Calculations on lanthanum rhodium silicide (LaRh6Si4) (#187) with r2SCAN yield a modulus of rigidity of 95.8 GPa, a tensile modulus of 250 GPa, a Poisson's ratio of 0.30, a density of 8.89 g cm⁻³, a bulk modulus (K) of 210 GPa and a universal elastic anisotropy index of 0.14.

Calculations on CuCr(PO4)2 (#11) with r2SCAN+U yield a modulus of rigidity of 61.3 GPa, a tensile modulus of 146 GPa, a Poisson's ratio of 0.19, a density of 3.99 g cm⁻³, a bulk modulus (K) of 78.4 GPa and a universal elastic anisotropy index of 0.20.

Calculations on sodium calcium bromide (NaCaBr3) (#148) with r2SCAN+rVV10 yield a modulus of rigidity of 8.8 GPa, a tensile modulus of 23.5 GPa, a Poisson's ratio of 0.33, a density of 3.30 g cm⁻³, a bulk modulus (K) of 23.5 GPa and a universal elastic anisotropy index of 0.16.

With r2SCAN, we obtain for the V-Co-Rh compound VCo2Rh (#123) a modulus of rigidity of 115 GPa, a tensile modulus of 291 GPa, a Poisson's ratio of 0.27, a density of 9.36 g cm⁻³, a bulk modulus (K) of 206 GPa and a universal elastic anisotropy index of 1.3.

With r2SCAN, we obtain for Zr2Rh3Ir3 (Pmmm) a modulus of rigidity of 144 GPa, a tensile modulus of 363 GPa, a Poisson's ratio of 0.27, a density of 14.5 g cm⁻³, a bulk modulus (K) of 259 GPa and a universal elastic anisotropy index of 0.43.

With r2SCAN, we obtain for nickel palladium germanide (NiPdGe) (#129) a modulus of rigidity of 57.6 GPa, a tensile modulus of 156 GPa, a Poisson's ratio of 0.35, a density of 9.75 g cm⁻³, a bulk modulus (K) of 176 GPa and a universal elastic anisotropy index of 0.62. In the lab, NiPdGe (P4/nmm) shows a density of 9.74 g/cm³ (PbFCl type, X-ray density, X-ray diffraction).

With r2SCAN, we obtain for the Ba-Co-Sn compound BaCo2Sn8 (#66) a modulus of rigidity of 29.0 GPa, a tensile modulus of 74.4 GPa, a Poisson's ratio of 0.28, a density of 7.35 g cm⁻³, a bulk modulus (K) of 56.8 GPa and a universal elastic anisotropy index of 0.40.

Calculations on the Mg-Zr-Zn-Sn compound MgZrZnSn (#47) with r2SCAN yield a modulus of rigidity of 57.8 GPa, a tensile modulus of 142 GPa, a Poisson's ratio of 0.23, a density of 6.36 g cm⁻³, a bulk modulus (K) of 85.2 GPa and a universal elastic anisotropy index of 0.10.

Calculations on the Fe-Rh compound FeRh7 (#225) with r2SCAN yield a modulus of rigidity of 147 GPa, a tensile modulus of 373 GPa, a Poisson's ratio of 0.27, a density of 11.8 g cm⁻³, a bulk modulus (K) of 265 GPa and a universal elastic anisotropy index of 0.41.

With r2SCAN, we obtain for silver nickel cobalt sulfide (AgNiCo4S8) (#216) a modulus of rigidity of 38.2 GPa, a tensile modulus of 103 GPa, a Poisson's ratio of 0.34, a density of 5.02 g cm⁻³, a bulk modulus (K) of 107 GPa and a universal elastic anisotropy index of 0.19.

Calculations on CuCo2FeCr8S16 (#160) with r2SCAN yield a modulus of rigidity of 46.5 GPa, a tensile modulus of 120 GPa, a Poisson's ratio of 0.29, a density of 3.98 g cm⁻³, a bulk modulus (K) of 93.5 GPa and a universal elastic anisotropy index of 0.11.

With r2SCAN, we obtain for Na5LaMo4O16 (I41/a) a modulus of rigidity of 21.0 GPa, a tensile modulus of 55.5 GPa, a Poisson's ratio of 0.32, a density of 3.85 g cm⁻³, a bulk modulus (K) of 51.4 GPa and a universal elastic anisotropy index of 0.14.

Calculations on the Sc-Cu-Ga compound ScCu4Ga (#216) with r2SCAN yield a modulus of rigidity of 63.7 GPa, a tensile modulus of 165 GPa, a Poisson's ratio of 0.29, a density of 7.52 g cm⁻³, a bulk modulus (K) of 134 GPa and a universal elastic anisotropy index of 0.24.

Calculations on neodymium aluminum germanide (Nd2AlGe6) (#12) with r2SCAN yield a modulus of rigidity of 45.9 GPa, a tensile modulus of 115 GPa, a Poisson's ratio of 0.26, a density of 6.54 g cm⁻³, a bulk modulus (K) of 79.3 GPa and a universal elastic anisotropy index of 0.45.

With r2SCAN+rVV10, we obtain for bismuth hafnium selenide (BiHfSe) (#156) a modulus of rigidity of 20.3 GPa, a tensile modulus of 50.6 GPa, a Poisson's ratio of 0.25, a density of 9.61 g cm⁻³, a bulk modulus (K) of 31.1 GPa and a universal elastic anisotropy index of 1.7.

Calculations on the Sc-Zn-Ga compound Sc3ZnGa3 (#12) with r2SCAN yield a modulus of rigidity of 57.6 GPa, a tensile modulus of 142 GPa, a Poisson's ratio of 0.23, a density of 5.16 g cm⁻³, a bulk modulus (K) of 87.0 GPa and a universal elastic anisotropy index of 0.15.

With r2SCAN+rVV10, we obtain for Ca4SnTe5 (I4/mmm) a modulus of rigidity of 26.9 GPa, a tensile modulus of 66.7 GPa, a Poisson's ratio of 0.24, a density of 4.75 g cm⁻³, a bulk modulus (K) of 42.6 GPa and a universal elastic anisotropy index of 1.0.

With r2SCAN, we obtain for Rb2SrV4O12 (P4/nbm) a modulus of rigidity of 23.2 GPa, a tensile modulus of 59.2 GPa, a Poisson's ratio of 0.28, a density of 3.23 g cm⁻³, a bulk modulus (K) of 44.3 GPa and a universal elastic anisotropy index of 0.03.

Calculations on the Y-Sc-Rh compound YScRh2 (#123) with r2SCAN yield a modulus of rigidity of 44.7 GPa, a tensile modulus of 121 GPa, a Poisson's ratio of 0.35, a density of 7.74 g cm⁻³, a bulk modulus (K) of 131 GPa and a universal elastic anisotropy index of 0.06.

Calculations on Fe2Ni3Rh3 (Pmmm) with r2SCAN yield a modulus of rigidity of 100 GPa, a tensile modulus of 260 GPa, a Poisson's ratio of 0.30, a density of 10 g cm⁻³, a bulk modulus (K) of 219 GPa and a universal elastic anisotropy index of 1.2.

With r2SCAN, we obtain for HfZr3Sb2As2 (P3m1) a modulus of rigidity of 63.8 GPa, a tensile modulus of 162 GPa, a Poisson's ratio of 0.27, a density of 7.90 g cm⁻³, a bulk modulus (K) of 115 GPa and a universal elastic anisotropy index of 1.0.

Calculations on the Ru-Mn-Al compound Ru2MnAl (#123) with r2SCAN yield a modulus of rigidity of 131 GPa, a tensile modulus of 327 GPa, a Poisson's ratio of 0.25, a density of 8.90 g cm⁻³, a bulk modulus (K) of 216 GPa and a universal elastic anisotropy index of 0.27.

Calculations on the La-Au-Bi compound La3Au3Bi4 (#220) with r2SCAN+rVV10 yield a modulus of rigidity of 38.6 GPa, a tensile modulus of 98.8 GPa, a Poisson's ratio of 0.28, a density of 11.1 g cm⁻³, a bulk modulus (K) of 74.5 GPa and a universal elastic anisotropy index of 0.03.

Calculations on YZrPt6 (P4/mmm) with r2SCAN yield a modulus of rigidity of 90.0 GPa, a tensile modulus of 236 GPa, a Poisson's ratio of 0.31, a density of 16.8 g cm⁻³, a bulk modulus (K) of 210 GPa and a universal elastic anisotropy index of 0.36.